Task: estimate the r²SCAN+rVV10 result for a top Al atom (originally bonded to 6 F) carrying 1 PMe3 on sixfold-coordinated site on the α-AlF$_3$ (01$\bar{1}$2) surface (1.92 nm² supercell) (remark: a state may be metastable).
Answer: Bader charge of the Al atom 2.60 e, total Bader charge on the ligands 0.15 e, distance the Al atom is displaced outwards -0.04 Å, shortest Al–surface bond length 1.77 Å and CN of Al to the surface (remaining bonds, excluding ligands) 5